DFT results

ωB97X-D3(BJ) gives the pre-reaction complex of the gas-phase protolysis PtCl2(CO)2 + HCOOH → Pt(HCOO)Cl(CO)2 + HCl (singlet spin state) a Pt-Cl distance (bond that the reaction breaks) of 2.30 Å, a Pt-Cl Mayer bond order (bond that the reaction breaks) of 0.73, a H-O distance (bond that the reaction breaks) of 0.99 Å, a H-O Mayer bond order (bond that the reaction breaks) of 0.90, a Pt-O distance (bond that the reaction forms) of 3.23 Å and a Pt-O Mayer bond order (bond that the reaction forms) of 0.04.
ωB97X-D3(BJ) predicts that TS(PtCl2(CO)2 + SiH2Cl2 → Pt(SiHCl2)Cl(CO)2 + HCl, gas-phase silylation) (step 1 of the 2-step path with 2S+1 = 1) has a Pt-Cl distance (bond that the reaction breaks) of 2.43 Å, a Pt-Cl Mayer bond order (bond that the reaction breaks) of 0.67, a H-Si distance (bond that the reaction breaks) of 1.62 Å, a H-Si Mayer bond order (bond that the reaction breaks) of 0.67, a Pt-Si distance (bond that the reaction forms) of 2.60 Å and a Pt-Si Mayer bond order (bond that the reaction forms) of 0.31.